Simulation summary

| formula | case | functional | remark | result |
|---|---|---|---|---|
| a-GaZnO (Ga:Zn = 2:1) | O atom (bonded to 3 Ga; 3.86 Å from the defect) at interstitial H (charge -1; as H on metal; nearest metals Ga at 1.6 Å, Ga at 2.7 Å, Zn at 3.0 Å, Zn at 3.0 Å and Ga at 3.1 Å) | DFT-r2SCAN | such values missed their lab check; a learned potential made the glass; usually not the lowest form at this charge | C_Q (e²qQ/h) of ¹⁷O 4.00 MHz; EFG tensor asymmetry 0.49 |
| amorphous In-Ga-Zn-O (In:Ga:Zn = 1:3:6) | O atom (bonded to 2 Ga and 2 Zn; 3.80 Å from the defect) at interstitial H (charge +1; as a hydroxyl; nearest metals Zn at 2.3 Å, Ga at 2.5 Å, Ga at 2.6 Å, Zn at 2.7 Å and Ga at 3.1 Å) | DFT-r2SCAN | such values missed their lab check; a learned potential made the glass | C_Q (e²qQ/h) of ¹⁷O -2.22 MHz; EFG tensor asymmetry 0.55 |
| a-GaZnO (Ga:Zn = 1:5) | O atom (bonded to 4 Zn at 1.88 to 2.08 Å) (the lower in coupling of 2 such), quenched structure 4, no defects | DFT-r2SCAN | such values missed their lab check; a learned potential made the glass | C_Q (e²qQ/h) of ¹⁷O 2.72 MHz; EFG tensor asymmetry 0.34 |
| amorphous Ga-Zn oxide (Ga:Zn = 5:1) | O atom (bonded to 3 Ga; 3.28 Å from the defect) at an O vacancy (charge +2; the missing O was bonded to 3 Ga; nearest metals Ga at 2.0 Å, Ga at 2.2 Å, Ga at 2.2 Å, Ga at 3.1 Å and Ga at 3.6 Å) | HSE06 on r²SCAN geometries | such values missed their lab check; a learned potential made the glass; the sign means little, as η is near 1 | C_Q (e²qQ/h) of ¹⁷O 4.54 MHz |
| a-InGaO (In:Ga = 1:2) | O atom (bonded to 2 In and 1 Ga; 3.49 Å from the defect) at an O vacancy holding two H (charge 0; as two H on metals; the missing O was bonded to 2 Ga; nearest metals Ga at 1.7 Å, Ga at 1.9 Å, Ga at 2.6 Å, In at 3.4 Å and In at 3.5 Å) | LAK on r²SCAN geometries | such values missed their lab check; a learned potential made the glass; includes a lasting rearrangement of the glass | C_Q (e²qQ/h) of ¹⁷O 3.48 MHz |
| a-GaZnO (Ga:Zn = 1:1) | O atom (bonded to 1 Ga and 2 Zn; 2.78 Å from the defect) at an O vacancy holding two H (charge +2; as one H on metal and a hydroxyl; the missing O was bonded to 1 Ga and 2 Zn; nearest metals Ga at 1.7 Å, Zn at 2.1 Å, Zn at 2.1 Å, Zn at 2.9 Å and Zn at 3.8 Å) | HSE06 on r²SCAN geometries | such values missed their lab check; a learned potential made the glass | C_Q (e²qQ/h) of ¹⁷O 5.48 MHz |
| a-InZnO (In:Zn = 5:1) | O atom (bonded to 3 In and 1 Zn at 2.05 to 2.33 Å), quenched structure 7, no defects | HSE06 on r²SCAN geometries | such values missed their lab check; a learned potential made the glass | C_Q (e²qQ/h) of ¹⁷O 1.85 MHz |
| a-InGaO (In:Ga = 2:1) | O atom (bonded to 3 In and 1 Ga; 2.75 Å from the defect) at interstitial H (charge -1; as H on metal; nearest metals Ga at 1.8 Å, In at 1.9 Å, Ga at 2.5 Å, Ga at 2.9 Å and Ga at 3.1 Å) | DFT-r2SCAN | such values missed their lab check; a learned potential made the glass; usually not the lowest form at this charge | C_Q (e²qQ/h) of ¹⁷O 1.85 MHz; EFG tensor asymmetry 0.83 |
| amorphous In-Ga oxide (In:Ga = 1:5) | O atom (bonded to 3 Ga at 1.83 to 1.89 Å), defect-free, quenched sample 4 | HSE06 on r²SCAN geometries | such values missed their lab check; a learned potential made the glass | C_Q (e²qQ/h) of ¹⁷O 6.69 MHz |
| a-InZnO (In:Zn = 2:1) | O atom (bonded to 4 In; 2.89 Å from the defect) at interstitial H (charge -1; as H on metal; nearest metals In at 1.9 Å, In at 1.9 Å, In at 2.5 Å, In at 3.1 Å and In at 3.4 Å) | HSE06 on r²SCAN geometries | such values missed their lab check; a learned potential made the glass; the structure isn't a minimum in HSE06; usually not the lowest form at this charge; includes a lasting rearrangement of the glass | C_Q (e²qQ/h) of ¹⁷O -2.19 MHz |
| a-InGaO (In:Ga = 3:1) | O atom (bonded to 1 In and 2 Ga at 1.82 to 2.29 Å), quenched structure 5, no defects | DFT-r2SCAN | such values missed their lab check; a learned potential made the glass | C_Q (e²qQ/h) of ¹⁷O 4.32 MHz; EFG tensor asymmetry 0.70 |
| amorphous In-Ga-Zn-O (In:Ga:Zn = 1:1:2) | O atom (bonded to 2 In and 2 Zn; 2.04 Å from the defect) at an O vacancy with one H 4.3 Å away (charge -1; as H on metal; the missing O was bonded to 2 In and 2 Zn; the metals nearest to the vacant site are In at 1.7 Å, Zn at 1.9 Å, Zn at 2.0 Å, Zn at 2.6 Å and Zn at 3.3 Å) | HSE06 on r²SCAN geometries | such values missed their lab check; a learned potential made the glass; it may ionize in a larger cell; metals trap two of the electrons, and in HSE06 such forms are almost never as stable as charge +1; includes a lasting rearrangement of the glass | C_Q (e²qQ/h) of ¹⁷O 1.77 MHz |